First-principles data

BN [F-43m], P on N's site next to a vacancy of N, in the lowest form on its migration path by hybrid DFT (HSE06) (remark: not checked against measurements) -> relaxation volume at charge +1, Fermi level at the top of the valence band 9.0 Å³, relaxation volume ΔV<sub>rel</sub> of the +1 charge state, Fermi energy at the conduction band edge 9.6 Å³
bixbyite Sc<sub>2</sub>O<sub>3</sub>, interstitial Na (Na<sub>i</sub>), in the lowest form on its migration path by DFT-PBEsol (remark: not checked against measurements) -> relaxation volume at charge +1, Fermi level at the top of the valence band 7.5 Å³, relaxation volume ΔV<sub>rel</sub> of the +1 charge state, Fermi energy at the conduction band edge 8.5 Å³
fcc Cu, Zn-vacancy complex (Zn<sub>Cu</sub>–V<sub>Cu</sub>), in the lowest form on its migration path by RPBE (remark: a rival form or path lies close; the same calculation in PBEsol missed its lab check) -> V<sub>rel</sub> -1.9 Å³
alpha-MoSi<sub>2</sub> [I4/mmm], Mg on the Mo site (Mg<sub>Mo</sub>) by DFT-PBEsol (remark: not checked against measurements) -> V<sub>rel</sub> 5.7 Å³, formation energy sensitivity to equibiaxial tensile strain in the (001) plane, ∂E<sub>form</sub>/∂ε -138 meV/%, formation energy change per unit tensile strain under [100] uniaxial stress -51 meV/%
Al<sub>3</sub>Sc [Pm-3m], nickel displaced off-center from the scandium lattice site by DFT (r2SCAN) -> relaxation volume in a 216-site supercell -5.4 Å³, nearest defect atom–Al distance 2.40 Å, displacement of the Ni defect atom from its site center 0.80 Å, Bader charge of the Ni defect atom -2.16 e
Al [Fm-3m], Hf solute atom at an Al lattice site, coherent TB on (111), by r²SCAN (VASP) -> ΔV<sub>rel</sub> at a site remote from the fault plane 7.5 Å³
baddeleyite-type HfO<sub>2</sub>, Na on the Hf site (Na<sub>Hf</sub>), in its lowest form at each charge by hybrid DFT (HSE06) (remark: not checked against measurements) -> relaxation volume at charge -3, Fermi level at the top of the valence band 8.8 Å³, relaxation volume ΔV<sub>rel</sub> of the -3 charge state, Fermi energy at the conduction band edge 8.6 Å³, biaxial strain coefficient of the formation energy ((001) plane, tensile strain positive) in charge state -3, Fermi energy at the valence-band maximum -253 meV/%, ∂E<sub>form</sub>/∂ε for [100] uniaxial loading with free lateral relaxation, tensile strain positive, charge -3, Fermi energy at the VBM -164 meV/%
Ru<sub>2</sub>Al<sub>3</sub> [I4/mmm], Ru interstitial (Ru<sub>i</sub>), in an open site, not as a dumbbell, lowest such form found by DFT (r2SCAN) -> relaxation volume in a 125-site supercell 25.1 Å³
theta-Al<sub>2</sub>O<sub>3</sub> [C2/m], F-vacancy pair (F<sub>O</sub>–V<sub>O</sub>), in its lowest form at each charge by DD-r²SCAN (remark: not checked against measurements) -> V<sub>rel</sub> (q = 0) 1.0 Å³
monoclinic Ga<sub>2</sub>O<sub>3</sub>, Pb on the Ga site (Pb<sub>Ga</sub>), in its lowest form at each charge by DD-r²SCAN (remark: not checked against measurements) -> relaxation volume at charge -1, Fermi level at the top of the valence band 19.4 Å³, relaxation volume ΔV<sub>rel</sub> of the -1 charge state, Fermi energy at the conduction band edge 12.2 Å³, biaxial strain coefficient of the formation energy ((001) plane, tensile strain positive) in charge state -1, Fermi energy at the valence-band maximum -381 meV/%, ∂E<sub>form</sub>/∂ε for [100] uniaxial loading with free lateral relaxation, tensile strain positive, charge -1, Fermi energy at the VBM -74 meV/%
HfAl [Cmcm], Hf on Al's site paired with interstitial Al, lowest such form found by DFT (r2SCAN) -> relaxation volume in a 96-site supercell 28.7 Å³
ordered Hf<sub>0.5</sub>Zr<sub>0.5</sub>O<sub>2</sub> [Pc], interstitial Na (Na<sub>i</sub>), an ordered alloy, in the lowest form on its migration path by DFT-PBEsol (remark: a rival form or path lies close; not checked against measurements) -> relaxation volume at charge +1, Fermi level at the top of the valence band 11.0 Å³, relaxation volume ΔV<sub>rel</sub> of the +1 charge state, Fermi energy at the conduction band edge 13.3 Å³
4H-SiC [P63mc], Co on Si's site, in its lowest form at each charge by DFT (r2SCAN) (remark: not checked against measurements) -> relaxation volume at charge -2, Fermi level at the top of the valence band 4.5 Å³, relaxation volume ΔV<sub>rel</sub> of the -2 charge state, Fermi energy at the conduction band edge 3.8 Å³, biaxial strain coefficient of the formation energy ((001) plane, tensile strain positive) in charge state -2, Fermi energy at the valence-band maximum -48 meV/%, ∂E<sub>form</sub>/∂ε for [100] uniaxial loading with free lateral relaxation, tensile strain positive, charge -2, Fermi energy at the VBM -19 meV/%
body-centered cubic Ta, substitutional Zr (Zr<sub>Ta</sub>) by DFT (r2SCAN) (remark: the same calculation in PBEsol missed its lab check) -> V<sub>rel</sub> 4.0 Å³, formation energy sensitivity to equibiaxial tensile strain in the (110) plane, ∂E<sub>form</sub>/∂ε -48 meV/%, formation energy change per unit tensile strain under [100] uniaxial stress -13 meV/%
fluorite CaF<sub>2</sub>, Ca monovacancy (V<sub>Ca</sub>), in its lowest form at each charge by hybrid DFT (HSE06) (remark: not checked against measurements) -> relaxation volume at charge -1, Fermi level at the top of the valence band 11.7 Å³, relaxation volume ΔV<sub>rel</sub> of the -1 charge state, Fermi energy at the conduction band edge -0.5 Å³
wurtzite AlN [P6<sub>3</sub>mc], Y-vacancy pair (Y<sub>Al</sub>–V<sub>Al</sub>), in its lowest form at each charge by hybrid DFT (HSE06) (remark: not checked against measurements) -> relaxation volume at charge -3, Fermi level at the top of the valence band 17.2 Å³, relaxation volume ΔV<sub>rel</sub> of the -3 charge state, Fermi energy at the conduction band edge -3.8 Å³, biaxial strain coefficient of the formation energy ((001) plane, tensile strain positive) in charge state -3, Fermi energy at the valence-band maximum -897 meV/%, strain derivative of the defect formation energy for uniaxial stress along [100] (tensile strain positive), charge state -3, E<sub>F</sub> at the VBM, minimum over defect orientations -335 meV/%, max. dE_f/dε over orientations (uniaxial stress ∥ [100], tensile ε > 0, q = -3, E<sub>F</sub> = E<sub>VBM</sub>) -310 meV/%
hexagonal GaN, P-F pair (P<sub>N</sub>–F<sub>i</sub>), in its lowest form at each charge by DD-r²SCAN (remark: not checked against measurements) -> relaxation volume at charge +1, Fermi level at the top of the valence band 21.5 Å³, relaxation volume ΔV<sub>rel</sub> of the +1 charge state, Fermi energy at the conduction band edge 27.5 Å³, biaxial strain coefficient of the formation energy ((001) plane, tensile strain positive) in charge state +1, Fermi energy at the valence-band maximum -396 meV/%, strain derivative of the defect formation energy for uniaxial stress along [100] (tensile strain positive), charge state +1, E<sub>F</sub> at the VBM, minimum over defect orientations -167 meV/%, max. dE_f/dε over orientations (uniaxial stress ∥ [100], tensile ε > 0, q = +1, E<sub>F</sub> = E<sub>VBM</sub>) -116 meV/%
diamond cubic Si [Fd-3m], interstitial Sc, in its lowest form at each charge by hybrid DFT (HSE06) (remark: the spin is unsure) -> relaxation volume at charge +1, Fermi level at the top of the valence band 13.6 Å³, relaxation volume ΔV<sub>rel</sub> of the +1 charge state, Fermi energy at the conduction band edge 10.8 Å³, biaxial strain coefficient of the formation energy ((001) plane, tensile strain positive) in charge state +1, Fermi energy at the valence-band maximum -105 meV/%, strain derivative of the defect formation energy for uniaxial stress along [110] (tensile strain positive), charge state +1, E<sub>F</sub> at the VBM, minimum over defect orientations -55 meV/%, max. dE_f/dε over orientations (uniaxial stress ∥ [110], tensile ε > 0, q = +1, E<sub>F</sub> = E<sub>VBM</sub>) -43 meV/%
rock-salt TiN [Fm-3m], Re on Ti's site by DFT-PBEsol (remark: not checked against measurements) -> V<sub>rel</sub> 0.6 Å³, formation energy sensitivity to equibiaxial tensile strain in the (001) plane, ∂E<sub>form</sub>/∂ε -19 meV/%, formation energy change per unit tensile strain under [100] uniaxial stress -8 meV/%
Co [Fm-3m], N<sub>i</sub> diffusion, ferromagnetic, at the highest saddle for diffusion in three dimensions, N next to 4 Co by RPBE (remark: rough, from a coarse k-mesh) -> V<sub>rel</sub> 7.8 Å³
CoSi [P213], C on Si's site by DFT (r2SCAN) -> relaxation volume in a 216-site supercell -2.8 Å³, nearest defect atom–Co distance 2.01 Å, displacement of the C defect atom from its site center 0.21 Å, Bader charge of the C defect atom -0.76 e
α-quartz SiO<sub>2</sub>, F-F pair (F<sub>O</sub>–F<sub>i</sub>), in its lowest form at each charge by hybrid DFT (HSE06) (remark: not checked against measurements) -> V<sub>rel</sub> (q = 0) 33.2 Å³, formation energy sensitivity to equibiaxial tensile strain in the (001) plane for the defect with charge 0, ∂E<sub>form</sub>/∂ε -129 meV/%, minimum ∂E<sub>form</sub>/∂ε over orientations, uniaxial tension along [100] with lateral relaxation, charge state 0 -86 meV/%, strain derivative of the defect formation energy for uniaxial stress along [100] (tensile strain positive), charge state 0, maximum over defect orientations -33 meV/%
C [Fd-3m], substitutional Tc (Tc<sub>C</sub>), in its lowest form at each charge by hybrid DFT (HSE06) -> V<sub>rel</sub> (q = 0) 13.0 Å³, biaxial strain coefficient of the defect formation energy ((001) plane, tensile positive), lowest value over all orientations, charge state 0 -696 meV/%, max. slope of formation energy vs. (001) biaxial tensile strain across orientational variants of the defect, charge 0 -621 meV/%, minimum ∂E<sub>form</sub>/∂ε over orientations, uniaxial tension along [110] with lateral relaxation, charge state 0 -345 meV/%, strain derivative of the defect formation energy for uniaxial stress along [110] (tensile strain positive), charge state 0, maximum over defect orientations -308 meV/%
hexagonal La<sub>2</sub>O<sub>3</sub> [P-3m1], C-vacancy pair (C<sub>O</sub>–V<sub>O</sub>), in the lowest form on its migration path by DFT-PBEsol (remark: a rival form or path lies close; not checked against measurements) -> V<sub>rel</sub> (q = 0) 9.1 Å³
InGaZnO<sub>4</sub> [P2/m], Sn-F pair (Sn<sub>Ga</sub>–F<sub>i</sub>), with its cations ordered, in its lowest form at each charge by DD-r²SCAN (remark: not checked against measurements) -> relaxation volume at charge +1, Fermi level at the top of the valence band 18.5 Å³, relaxation volume ΔV<sub>rel</sub> of the +1 charge state, Fermi energy at the conduction band edge 22.2 Å³
rock-salt TiC [Fm-3m], S on Ti's site by DFT (r2SCAN) (remark: not checked against measurements) -> V<sub>rel</sub> 2.7 Å³, formation energy sensitivity to equibiaxial tensile strain in the (001) plane, ∂E<sub>form</sub>/∂ε -66 meV/%, formation energy change per unit tensile strain under [100] uniaxial stress -27 meV/%
NiSi [Pnma], Ni migration by the vacancy mechanism, self-diffusion, axes b < a < c by DFT (r2SCAN) -> ground-state relaxation volume -4.3 Å³, relaxation volume ΔV<sub>rel</sub> at the transition state -0.7 Å³
zinc-blende Si<sub>0.5</sub>Ge<sub>0.5</sub> [F-43m], Ag on the Si site (Ag<sub>Si</sub>), an ordered alloy, in its lowest form at each charge by hybrid DFT (HSE06) (remark: the spin is unsure; not checked against measurements) -> relaxation volume at charge -1, Fermi level at the top of the valence band 7.4 Å³, relaxation volume ΔV<sub>rel</sub> of the -1 charge state, Fermi energy at the conduction band edge 10.2 Å³, lower bound over defect orientations of the formation energy change per unit tensile biaxial strain in the (001) plane, charge -1, Fermi level at VBM -87 meV/%, biaxial strain coefficient of the defect formation energy ((001) plane, tensile positive), highest value over all orientations, charge state -1, Fermi energy at the valence-band edge -32 meV/%, strain derivative of the defect formation energy for uniaxial stress along [110] (tensile strain positive), charge state -1, E<sub>F</sub> at the VBM, minimum over defect orientations -86 meV/%, max. dE_f/dε over orientations (uniaxial stress ∥ [110], tensile ε > 0, q = -1, E<sub>F</sub> = E<sub>VBM</sub>) 2 meV/%
θ-TaN [P-6m2], Y on Ta's site by DFT-PBEsol (remark: not checked against measurements) -> V<sub>rel</sub> 5.5 Å³, local magnetic moment on the solute atom 0.0 μ_B, difference in total spin moment between the defective and perfect supercells, M(defect) − M(perfect) 0.0 μ_B, formation energy sensitivity to equibiaxial tensile strain in the (001) plane, ∂E<sub>form</sub>/∂ε -238 meV/%, formation energy change per unit tensile strain under [100] uniaxial stress -84 meV/%
β-Si<sub>3</sub>N<sub>4</sub>, Ge on the Si site (Ge<sub>Si</sub>), in its lowest form at each charge by DFT (r2SCAN) (remark: not checked against measurements) -> relaxation volume at charge -2, Fermi level at the top of the valence band 6.7 Å³, relaxation volume ΔV<sub>rel</sub> of the -2 charge state, Fermi energy at the conduction band edge 2.1 Å³, biaxial strain coefficient of the formation energy ((001) plane, tensile strain positive) in charge state -2, Fermi energy at the valence-band maximum -251 meV/%, strain derivative of the defect formation energy for uniaxial stress along [100] (tensile strain positive), charge state -2, E<sub>F</sub> at the VBM, minimum over defect orientations -167 meV/%, max. dE_f/dε over orientations (uniaxial stress ∥ [100], tensile ε > 0, q = -2, E<sub>F</sub> = E<sub>VBM</sub>) 27 meV/%
CuAu-I ordered In<sub>0.5</sub>Ga<sub>0.5</sub>As [P-4m2], vacancy-H pair (V<sub>Ga</sub>–H<sub>i</sub>), an ordered alloy, in its lowest form at each charge by DD-r²SCAN (remark: not checked against measurements) -> relaxation volume at charge -2, Fermi level at the top of the valence band -5.7 Å³, relaxation volume ΔV<sub>rel</sub> of the -2 charge state, Fermi energy at the conduction band edge -37.7 Å³, biaxial strain coefficient of the formation energy ((001) plane, tensile strain positive) in charge state -2, Fermi energy at the valence-band maximum 59 meV/%, formation energy change per unit tensile strain under uniaxial stress along [100] (tetragonal axes), lowest value over orientations, q = -2, E<sub>F</sub> at the valence band maximum 28 meV/%, maximum strain derivative of the defect formation energy over orientations, uniaxial tension along [100] of the tetragonal cell, charge state -2, Fermi level at the VBM 31 meV/%
NbN [P-6m2], migration of the Nb vacancy, self-diffusion by DFT (r2SCAN) -> ground-state relaxation volume -4.8 Å³, relaxation volume ΔV<sub>rel</sub> at the transition state -2.0 Å³